| formula | symmetry | functional | remark | magnetic moment [μB per atom] | measured |
|---|---|---|---|---|---|
| GaV4S8 | F-43m | PBE+D3 | - | 0.08 | saturation moment per atom = 0.062 μB |
| A15 vanadium-gallium | - | DFT (PBE) | - | 0.18 | - |
| rock salt manganese(II) oxide | Fm-3m | DFT (PBE) | in its own antiferromagnetic order | 0.00 | - |